Q: What does HSE06 give for BaSiH6 (Fm-3m)?
A: The calculated electronic band gap is 3.18 eV.

Task: estimate the HSEsol result for Zr<sub>2</sub>Ir<sub>3</sub>CuSi<sub>4</sub> (P-4m2, No. 115).
Answer: calculated electronic band gap 0.00 eV

Q: What does HSE06 give for alpha-quartz silicon(IV) oxide (P3<sub>2</sub>21, No. 154) (under +3.6% shear between [11-20] and [0001])?
A: The calculated electronic band gap is 7.61 eV.
Measurements on unstrained SiO2 (quartz, P3121) find a band gap of 9.0 eV (approximate).

Task: estimate the r2SCAN result for Ba<sub>2</sub>CoB<sub>2</sub>O<sub>6</sub> (R-3m, No. 166) (ε<sub>biax</sub> = +2.4% in the (0001) plane).
Answer: calculated electronic band gap 0.00 eV

Task: estimate the PBEsol+SOC result for Co<sub>2</sub>PdGeSi<sub>2</sub> (P4/mmm, No. 123) (12 GPa).
Answer: calculated electronic band gap 0.00 eV

Task: estimate the HSE06 result for β-SrGeP<sub>2</sub>O<sub>8</sub> (+2.4% equibiaxial strain in (001), other strain components zero).
Answer: calculated electronic band gap 5.98 eV

Task: estimate the DD-PBE0 result for C<sub>7</sub>H<sub>3</sub>ClN<sub>2</sub>O<sub>2</sub> (P-1, No. 2) (1.5 GPa).
Answer: calculated electronic band gap 4.96 eV

Q: What does PBEsol give for NbP2 (C2/m) (-2% biaxial strain in the (010) plane)?
A: The calculated electronic band gap is 0.00 eV.

Task: estimate the HSE06 result for Mg3Nb6O11 (P-3m1) (-2.25% biaxial strain in the (0001) plane, other dimensions held).
Answer: calculated electronic band gap 1.15 eV

Q: What does GFN1-xTB (tight binding) give for C3Si (Pmma) (+1.5% biaxial strain in the (001) plane)?
A: The calculated electronic band gap is 1.66 eV.

Q: What does r2SCAN give for SnPbMg2Se2Te2 (P3m1)?
A: The calculated electronic band gap is 1.22 eV.

Task: estimate the TM result for TaMo<sub>4</sub>Se<sub>10</sub> (P1, No. 1) (3 GPa).
Answer: calculated electronic band gap 0.00 eV